At the r2SCAN+U level, VTiCa₂O₆ [P2₁/c, monoclinic] shows a shear modulus of 105 GPa and a Young's modulus of 264 GPa.
At the r²SCAN level, Mn₂V₃C₂ [I4/mmm, tetragonal] shows a net moment of 0.55 μB per atom.
According to r2SCAN+rVV10, NiBSb2 [C2/m] (no spin) has a density of 7.18 g/cm³, a cohesive energy of 4.27 eV/atom and a states at Fermi level of 0.404 per eV per atom.
At the r2SCAN+U level, vanadium monoxide [C2/m, monoclinic] shows a density of 5.22 g/cm³, an energy above competing phases of 128 meV/atom and a states at Fermi level of 0.13 per eV per atom. In the lab, VO (rock salt, Fm-3m) shows a density of 5.55 g/cm³ (298.15 K, highly defective lattice, about 15% below X-ray density, pyknometry).
At the r2SCAN+U level, Mn₃Na₆Si₂O₁₀ [P1, triclinic] shows a shear modulus of 23 GPa and a Young's modulus of 61 GPa.
At the r2SCAN+U level, In₂MnZnCu₂O₆ [Pm, monoclinic] shows a density of 6.29 g/cm³ and an energy above competing phases of 80 meV/atom.
At the r²SCAN level, AuRuTa₂ [P4/mmm, tetragonal] shows a volume of 16.3 Å³ per atom.
At the derived from G₀W₀@HSE06 level, Sc₂GeSe₄ [Fd3̄m, cubic] shows a widening of HSE06's gap by G0W0 of 0.22 eV.